Simulation summary

When the (110) surface of TiFe2Rh (space group F-43m) (4.2 Å film) is calculated with SCAN+rVV10 (remark: doubtful), the work function is 4.46 eV.
When the (10-10) face of NiAs-type AlP (18.6 Å film) is calculated with r2SCAN, the work function is 5.95 eV.
When the (010) face of Sc₃P (space group Pnma, no. 62) (8.3 Å film) is calculated with r2SCAN, the work function is 3.24 eV.
When a slab model of the (001) surface of PtCa₂As₂ (about 10 Å thick (on the ordered crystal's own axes), with Bi for the outermost As) is calculated with SG4, the work function is 4.31 eV.
When the (11-20) face of Sn₂NiAuPd (space group P3m1, no. 156) (8.7 Å film) is calculated with PBEsol, the work function is 4.63 eV.
When the (110) face of Ni₅Pt₄Mn (space group P4/m, no. 83) (8.4 Å film) is calculated with EV93, the work function is 4.21 eV.
We ran HSE12s on the (110) face of In₄Pd₅Hf (space group P4/mmm, no. 123) (9.4 Å film) and found that its work function is 4.40 eV.
We ran WC on the (110) face of ZnCuLa₄ (space group P4/mmm, no. 123) (5.2 Å film) and found that its work function is 2.14 eV.
We ran r2SCAN+SOC on the (001) face of AuYMg₂ (space group Cmcm, no. 63) (12.0 Å film) and found that its work function is 3.24 eV.
When a sheet of TaTe3 (space group P21/m) (2 layers) is calculated with r2SCAN+D3(BJ), the work function is 4.51 eV.
When the (100) face of Zn₃LaSi (space group I4mm, no. 107) (6.2 Å film) is calculated with HSE06, the work function is 3.56 eV.
When the (0001) face of SnPd₂Sc₂ (space group R-3m, no. 166) (9.8 Å film) is calculated with LDA, the work function is 3.26 eV.
When the (10-10) surface of Sc3RuCo2Sn3 (space group P-62m) (19.2 Å film) is calculated with r2SCAN (remark: doubtful), the work function is 4.06 eV.
We ran SOGGA on the (10-10) face of Al₃AuPt₂Zr₃ (space group P-62m, no. 189) (11.8 Å film) and found that its work function is 3.71 eV.
We ran PBEsol on the (11-20) face of MoTi₃C₃N (space group R3m, no. 160) (4.5 Å film) and found that its work function is 4.03 eV.
We ran PBEsol on the (10-11) face of Rh₂Cr₂C (space group R-3m, no. 166) (9.3 Å film) and found that its work function is 4.71 eV.
When the (11-20) surface of GdGa2 (space group P6/mmm) (6.3 Å film) is calculated with PBEsol, the work function is 4.14 eV.
When the (100) face of Al₄Ga₂La (space group Cmmm, no. 65) (10.6 Å film) is calculated with HSE06, the work function is 3.98 eV.
When the (11-20) face of Hf₂Mg₃ (space group R-3m, no. 166) (11.1 Å film) is calculated with r2SCAN, the work function is 3.39 eV.
When the (010) surface of Hf5Zr2N2 (space group C2/m) (4.4 Å film) is calculated with HSE06, the work function is 3.37 eV.
We ran r2SCAN+rVV10 on the (10-10) face of Sn₃Ni₂RhSc₃ (space group P-62m, no. 189) (6.3 Å film) and found that its work function is 3.85 eV.
We ran PBEsol on the (010) surface of TaW4Mo (space group P21/m) (8.9 Å film) and found that its work function is 4.79 eV.
When the (11-20) face of Ru₃Cr (space group P-6m2, no. 187) (6.7 Å film) is calculated with r2SCAN+rVV10, the work function is 4.47 eV.
We ran HSE06 on the (110) face of AgPd₂Ca₃ (space group P4/mmm, no. 123) (10.0 Å film) and found that its work function is 2.92 eV.
We ran LDA on the (001) face of MnP-type PtSi (11.8 Å film) and found that its work function is 4.95 eV. When PtSi (Pnma) is measured, the work function is 5.4 eV (approximate mid-value of reported values).
When the (11-20) face of SnPdSe₂ (space group R-3m, no. 166) (5.9 Å film) is calculated with rVV10, the work function is 4.77 eV.
When a slab model of the (010) surface of IrY₂Ge (about 8 Å thick (on the ordered crystal's own axes), with Rh for the outermost Ir) is calculated with rev-vdW-DF2, the work function is 3.76 eV.
We ran mBEEF on a slab model of the (10-10) surface of Zn₃RhCa₂ (about 9 Å thick (on the ordered crystal's own axes), with Ba for the outermost Ca) and found that its work function is 2.02 eV.
When the (100) face of Ir₂NbTiY (space group I-4m2, no. 119) (4.3 Å film) is calculated with r2SCAN+SOC, the work function is 3.92 eV.
We ran TASK on the (100) face of GaAu₅Sr (space group I-4m2, no. 119) (3.6 Å film) (remark: doubtful) and found that its work function is 4.74 eV.
We ran r2SCAN+SOC on the (010) face of MoW₂Ta (space group Imm2, no. 44) (6.7 Å film) and found that its work function is 4.83 eV.
We ran PBEsol on the (001) surface of CaIr4Si2 (space group P42/mnm) (3.8 Å film) and found that its work function is 4.43 eV.